Au2AgSn4 [R-3m, rhombohedral] by DFT-PBEsol → lowest zone-centre optic mode frequency (negative when imaginary) 33.71 cm^-1
WTaSi4C6 [P3m1, trigonal] by SevenNet-0 (machine-learned potential) → lowest zone-centre optic mode frequency (negative when imaginary) 49.53 cm^-1
Ba6MgLi [I4/mmm, tetragonal] by PET-OMat-S (machine-learned potential) → lowest zone-centre optic mode frequency (negative when imaginary) 39.38 cm^-1
MnRh2In [P4/mmm, tetragonal], -1% equibiaxial strain in (001) by DFT (r2SCAN) → lowest zone-centre optic mode frequency (negative when imaginary) 140.3 cm^-1
Cu8AgAu [P2/m, monoclinic] by EAM (force field) → lowest zone-centre optic mode frequency (negative when imaginary) 32.06 cm^-1
NaO2Cl [Cmcm] by vdW-DF2 → lowest zone-centre optic mode frequency (negative when imaginary) -57.57 cm^-1
C3H12GaN [R3m, rhombohedral], at 6 GPa by HSE06+D3 → lowest zone-centre optic mode frequency (negative when imaginary) -241.7 cm^-1
Mo4V [I4/m] by PET-OMat-S (machine-learned potential) → lowest zone-centre optic mode frequency (negative when imaginary) 172.2 cm^-1
Be3HgS4 [P-43m, cubic] by DFT (r2SCAN) → lowest zone-centre optic mode frequency (negative when imaginary) 87.01 cm^-1
Zr3MoCN3 [P4/mmm, tetragonal] by MACE-MPA-0 (machine-learned potential) → lowest zone-centre optic mode frequency (negative when imaginary) 89.23 cm^-1
C6H15N3O7 [P21, monoclinic], at 3 GPa by PET-OMat-S+D3(BJ) (machine-learned potential) → lowest zone-centre optic mode frequency (negative when imaginary) -44.60 cm^-1
YGaSn [P6/mmm, hexagonal] by SevenNet-0 (machine-learned potential) (remark: doubtful: it relaxed to a cell whose proportions differ from the given one's by over 8%) → lowest zone-centre optic mode frequency (negative when imaginary) -85.72 cm^-1
Li3ReO4 [Imm2, orthorhombic] by MACE-MPA-0+D3(BJ) (machine-learned potential) → lowest zone-centre optic mode frequency (negative when imaginary) -103.0 cm^-1
Ta7Ir [Pm-3, cubic] by DFT-PBEsol → lowest zone-centre optic mode frequency (negative when imaginary) 101.5 cm^-1
Pt7Pd2 [P-62m, hexagonal] by PET-OMat-S (machine-learned potential) → lowest zone-centre optic mode frequency (negative when imaginary) -49.66 cm^-1
ZrScAg8 [C2/m, monoclinic] by DFT-PBEsol → lowest zone-centre optic mode frequency (negative when imaginary) 56.85 cm^-1